gas-phase dissociative ionization e⁻ + GeCl2(OtBu) → GeCl2⁺ + OtBu + 2 e⁻ by B2GP-PLYP-D3(BJ)//ωB97X-D3(BJ) (remark: not checked against measurements) → thermochemical threshold at 0 K 11.97 eV